DFT results

Task: estimate the PBE result for MgTaHg6 (space group P-6m2).
Answer: ρ_calc 13.62 g/cm3, average nearest-neighbor distance 3.012 Å, a 6.395 Å, unit-cell parameter c 4.851 Å and mean bond length between the Ta site and its 12 nearest neighbours 3.101 Å